- LaPtGa2Al4 in P4/mmm, tetragonal: rMS-RPBEl density of states within about 0.4 eV of the Fermi energy 0.215 states/eV per atom
- AgZn2AlSe4 in I-42m, As substituting for Se, 1 in 16: HSE06 hybrid DFT computed largest gap near E_F 1.632 eV, computed electronic gap between occupied and empty levels 0.000 eV